Computed values

We ran ωB97X-D3(BJ) on gaseous Rh(allyl)2 (name: bis(allyl)rhodium) and found that its shortest Rh–C bond length (central atom to ligand) is 2.105 Å, its maximum centre-to-ligand Rh–C distance is 2.150 Å and its allyl-Rh-allyl angle is 156 degrees.
When gaseous RhCp(CO)(CNMe) (CNMe: methyl isocyanide) is calculated with PBE0-D3(BJ), the closest Rh-C separation between the central atom and its ligands is 1.829 Å, the upper end of the range of central Rh to ligand C distances is 2.300 Å, the IAO charge on the central Rh is 0.52 e and the net Bader charge on the Rh center is 0.45 e.
We ran ωB97X-D3(BJ) on gaseous Rh(C2H4)(CO) (name: carbonyl(ethylene)rhodium) and found that its shortest Rh–C bond length (central atom to ligand) is 1.913 Å, its maximum centre-to-ligand Rh–C distance is 2.154 Å and its C-Rh-C2H4 angle is 142 degrees.
We ran ωB97X-D3(BJ) on gaseous Rh(EtCp)(cod) (name: (1,5-cyclooctadiene)(ethylcyclopentadienyl)rhodium) and found that its shortest Rh–C bond length (central atom to ligand) is 2.092 Å, its maximum centre-to-ligand Rh–C distance is 2.282 Å and its EtCp-Rh-cod angle is 178 degrees.
We ran ωB97X-D3(BJ) on gaseous RhMe(CO)4⁺ (doublet, cation of: tetracarbonyl(methyl)rhodium) and found that its shortest Rh–C bond length (central atom to ligand) is 2.003 Å, its maximum centre-to-ligand Rh–C distance is 2.096 Å, its smallest ∠(C–Rh–C) is 85 deg and its ∠(C–Rh–C)_max is 173 deg.
We ran ωB97X-D3(BJ) on gaseous RhMe(CO)2 (name: dicarbonyl(methyl)rhodium) and found that its shortest Rh–C bond length (central atom to ligand) is 1.804 Å, its maximum centre-to-ligand Rh–C distance is 2.044 Å, its smallest ∠(C–Rh–C) is 88 deg and its ∠(C–Rh–C)_max is 177 deg.
We ran ωB97X-D3(BJ) on gaseous Rh(allyl)(CO) (name: (allyl)(carbonyl)rhodium) and found that its shortest Rh–C bond length (central atom to ligand) is 1.870 Å, its maximum centre-to-ligand Rh–C distance is 2.194 Å and its C-Rh-allyl angle is 130 degrees.
We ran ωB97X-D3(BJ) on gaseous RhMe(CO)2⁺ (doublet, cation of: dicarbonyl(methyl)rhodium) and found that its shortest Rh–C bond length (central atom to ligand) is 2.009 Å, its maximum centre-to-ligand Rh–C distance is 2.036 Å, its smallest ∠(C–Rh–C) is 87 deg and its ∠(C–Rh–C)_max is 176 deg.
We ran PBE0-D3(BJ) on gaseous RhCp(CO)(py) (py: pyridine) and found that its closest Rh-C separation between the central atom and its ligands is 1.812 Å, its upper end of the range of central Rh to ligand C distances is 2.318 Å, its R(Rh-N), central atom-ligand is 2.069 Å, its IAO charge on the central Rh is 0.49 e and its net Bader charge on the Rh center is 0.46 e.
We ran ωB97X-D3(BJ) on gaseous Rh(MeCp)2⁺ (singlet, cation of: bis(methylcyclopentadienyl)rhodium) and found that its shortest Rh–C bond length (central atom to ligand) is 2.161 Å, its maximum centre-to-ligand Rh–C distance is 2.177 Å and its MeCp-Rh-MeCp angle is 179 degrees.
When gaseous Rh(EtCp)(CO)2 is calculated with PBE0-D3(BJ), the closest Rh-C separation between the central atom and its ligands is 1.846 Å, the upper end of the range of central Rh to ligand C distances is 2.285 Å, the IAO charge on the central Rh is 0.54 e and the net Bader charge on the Rh center is 0.47 e.
When gaseous RhCp(C2Me2)(CO) (name: (2-butyne)(carbonyl)(cyclopentadienyl)rhodium) is calculated with ωB97X-D3(BJ), the shortest Rh–C bond length (central atom to ligand) is 1.836 Å, the maximum centre-to-ligand Rh–C distance is 2.287 Å, the C-Rh-C2Me2 angle is 91 degrees, the ∠(C–Rh–Cp_cent) is 137 deg and the C2Me2-Rh-Cp angle is 132 degrees.
We ran ωB97X-D3(BJ) on gaseous Rh(CO)2(NO)⁺ (doublet, cation of: dicarbonyl(nitrosyl)rhodium) and found that its shortest Rh–C bond length (central atom to ligand) is 1.863 Å, its maximum centre-to-ligand Rh–C distance is 1.987 Å, its Rh–N interatomic distance is 1.939 Å, its C-Rh-C bond angle is 90 deg, its min ∠C-Rh-N is 95 deg and its largest ∠C–Rh–N is 175 deg.
We ran ωB97X-D3(BJ) on gaseous RhMe(CO)4⁻ (doublet, anion of: tetracarbonyl(methyl)rhodium) (remark: the ion is at best metastable) and found that its shortest Rh–C bond length (central atom to ligand) is 1.917 Å, its maximum centre-to-ligand Rh–C distance is 2.187 Å, its smallest ∠(C–Rh–C) is 85 deg and its ∠(C–Rh–C)_max is 178 deg.
We ran ωB97X-D3(BJ) on gaseous Rh(C5Me5)(CO)2⁺ (doublet, cation of: dicarbonyl(pentamethylcyclopentadienyl)rhodium) and found that its shortest Rh–C bond length (central atom to ligand) is 1.954 Å, its maximum centre-to-ligand Rh–C distance is 2.242 Å, its C-Rh-C bond angle is 97 deg and its C-Rh-C5Me5 angle is 130 degrees.
When gaseous Rh(EtCp)(cod)⁻ (doublet, anion of: (1,5-cyclooctadiene)(ethylcyclopentadienyl)rhodium) is calculated with ωB97X-D3(BJ) (remark: the ion is at best metastable), the shortest Rh–C bond length (central atom to ligand) is 2.116 Å, the maximum centre-to-ligand Rh–C distance is 2.696 Å and the EtCp-Rh-cod angle is 178 degrees.
When gaseous RhCp(CO)(PMe3)⁻ (doublet, anion of: carbonyl(cyclopentadienyl)(trimethylphosphine)rhodium) is calculated with ωB97X-D3(BJ) (remark: the ion is at best metastable), the shortest Rh–C bond length (central atom to ligand) is 1.836 Å, the maximum centre-to-ligand Rh–C distance is 2.765 Å, the Rh–P interatomic distance is 2.188 Å, the ∠(C–Rh–Cp_cent) is 139 deg, the C-Rh-P bond angle is 95 deg and the Cg–Rh–P angle (Cg = Cp ring centroid) is 126 deg.
When gaseous RhCp(NH3)⁺ (doublet, cation of: ammine(cyclopentadienyl)rhodium) is calculated with ωB97X-D3(BJ), the shortest Rh–C bond length (central atom to ligand) is 2.143 Å, the maximum centre-to-ligand Rh–C distance is 2.230 Å, the Rh–N interatomic distance is 2.142 Å and the Cg–Rh–N angle (Cg = Cp ring centroid) is 137 deg.
When gaseous Rh(allyl)(CO)3 is calculated with PBE0-D3(BJ), the closest Rh-C separation between the central atom and its ligands is 1.905 Å, the upper end of the range of central Rh to ligand C distances is 2.204 Å, the IAO charge on the central Rh is 0.65 e and the net Bader charge on the Rh center is 0.48 e.